DFT results

Task: estimate the DFT-PBEsol result for Ag at the (11-23)[1-100] symmetric tilt grain boundary in hcp Ru (1.21 solute atoms per nm²) (remark: the same calculation in r2SCAN missed its lab check).
Answer: energy change on moving the solute from its most stable bulk Ru site to the most stable segregation site (negative if bound) -1.20 eV